Calculated properties

Ba7Pt5 (C2/m) | r2SCAN meta-GGA | mean energy for a set of vacant lattice sites 1.09 eV
K2LaTh5O11N (Cm) | HSE06 hybrid DFT | V/N 18.1 Å³/atom
MgTaF7 (Imma), (011) surface plane | r2SCAN+rVV10 (remark: may be polar) | surface formation energy 0.43 J/m²
HgMo2Te4 (P-3m1) | r2SCAN+rVV10 | E_f -0.24 eV per atom
γ-cesium tin bromide | r2SCAN+rVV10 | magnetic moment 0.00 μ_B/atom
RbThS2 (R-3m) | r2SCAN meta-GGA | E_f -1.91 eV per atom
CaRuO4 (Pbcn) | r2SCAN+rVV10 | highest magnetic moment on any atom 0.85 Bohr magnetons | magnetization 0.00 T | FM stabilisation energy against the most favourable competing order -16 meV per magnetic atom
GaAl5O9 (P-3) | r2SCAN meta-GGA | ρ 4.44 g/cm3 | energy relative to competing phases 9 meV atom⁻¹ | cohesive energy 6.19 eV per atom
KSc8Zr12C16S2Cl6 (C2/m) | r2SCAN meta-GGA | V/N 16.6 Å³/atom
LiYMo6Se8 (P1) | r2SCAN meta-GGA | magnetic moment 0.00 μ_B/atom
ScTiRu4AlSi (P4/mmm) | r2SCAN meta-GGA | signed spin polarisation of the current (majority +, minority −) 0.00 % | ωp,min over all directions 4.28 eV | plasma frequency maximized over polarization directions 4.34 eV | ρλ 9.8 10⁻¹⁶ Ω m² | ρ0λ along the optimal transport axis 9.4 10⁻¹⁶ Ω m² | ρλ figure of merit along the least favorable axis 10.0 10⁻¹⁶ Ω m²
Pb2ThO4 (I4/mmm) | HSE06 hybrid DFT | calculated bandgap energy 2.86 eV
Bi4AuMo2ReO16 (P1) | HSE06 hybrid DFT | calculated bandgap energy 1.69 eV
LiLaNdSbO6 (P-1) | r2SCAN meta-GGA | ρ 6.63 g/cm3 | energy relative to competing phases -2 meV atom⁻¹
Mg12Ni5Ti2O21 (C2) | r2SCAN meta-GGA | rigidity modulus 114 GPa | elastic modulus 278 GPa
CaAgMo2O8 (C2) | r2SCAN+U | ρ 5.02 g/cm3 | energy relative to competing phases 58 meV atom⁻¹
MgIn2Te4 (I-4), interstitial Ag | r2SCAN+rVV10 (remark: may include the filling of a band) | binding energy of a single interstitial Ag atom -1.14 eV
CsTb7Ni4Cu12Si14Bi2 (P4/mmm) | r2SCAN meta-GGA | ρ 7.43 g/cm3 | energy relative to competing phases 17 meV atom⁻¹ | density of states at the Fermi level 0.31 per eV per atom
α-hexacelsian (barium aluminosilicate) | r2SCAN meta-GGA | self-trapped hole (STH) binding energy 1.30 eV | energy of the self-trapped hole level above the valence band maximum 3.00 eV
La3TaSeS6 (P63) | r2SCAN meta-GGA | rigidity modulus 22 GPa | elastic modulus 58 GPa
Ir7As5Te3Se8 (R3), (01-15) surface plane | r2SCAN+rVV10 (remark: may be polar) | surface formation energy 1.43 J/m²
CdZn3 (P63/mmc) | r2SCAN+rVV10 | V/N 16.4 Å³/atom
Ta2NiRhB2 (Pmn21) | r2SCAN meta-GGA | magnetic moment 0.00 μ_B/atom
Ni4FeO5 (I4/m) | r2SCAN+U | V/N 9.4 Å³/atom
KIr2PtGa4 (P4/mmm), (101) surface plane | r2SCAN meta-GGA | E_vac − EF 4.03 eV
Ni2RhPt (P4/mmm) | r2SCAN meta-GGA | E_f -0.05 eV per atom
Y5Ru3 (I4/mcm) | r2SCAN meta-GGA | compression modulus 78 GPa
CaGaI3 (Pnma) | r2SCAN meta-GGA | V/N 41.3 Å³/atom
SrY2Al8C8 (P2/m) | r2SCAN meta-GGA | compression modulus 119 GPa
Cs4Ta7Se14 (P-6) | r2SCAN meta-GGA | V/N 27.4 Å³/atom
CsBiMoO6 (Pnma) | r2SCAN+U | ρ 5.96 g/cm3 | energy relative to competing phases 53 meV atom⁻¹
K2Mg[B6O7(OH)6]2·4H2O (P-1) | r2SCAN meta-GGA | ρ 2.05 g/cm3 | energy relative to competing phases -1 meV atom⁻¹ | cohesive energy 5.14 eV per atom